First-principles data

trigonal InGa₃Se₄ [No. 156]; PET-OMat-S+D3(BJ) (machine-learned potential); lowest optical-branch frequency at the BZ center (negative for an imaginary mode): 19.08 1/cm